Calculated properties

crystal; system; method; remark; result
dissociation step OH(a) → H(a) + O(a) on CsCl-type RuSi(110) terminated by both Ru and Si; -; r2SCAN+rVV10//rev-vdW-DF2; the same calculation in rev-vdW-DF2 missed its lab check; forward barrier Ea,fwd, referenced to the adsorbed reactant 1.14 eV
Mo(110) surface with a 1/2 ML (2×1) oxygen overlayer in threefold sites; Cl atom (bonded to Si, and to Mo of the surface) of intact adsorbed SiMe3Cl, coverage 0.89 per nm²; RPBE ΔSCF on r2SCAN+rVV10 geometries; "its lab check passed, but had no case like this; at best metastable, as a reacted form is lower"; binding energy of the Cl 2p3/2 photoemission line (zero at the Fermi level, calibrated using one measured line) 199.73 eV
formation of the WHF₂⁺/F⁻ ion pair in electron collisions with free WHF₃ molecules; -; B2GP-PLYP-D3(BJ)//ωB97X-D3(BJ); not checked against measurements; thermochemical threshold at 0 K 10.38 eV
CH₃ adsorbed on the W(110) surface; -; rev-vdW-DF2; -; "ΔE_ZPE,ads 0.09 eV; net adsorbate charge (Bader partitioning of the electron density) -0.52 e; change in work function due to adsorption of one adsorbate per 1.14 nm² -0.32 eV; upper end of the adsorbate's harmonic vibrational spectrum 2771 1/cm"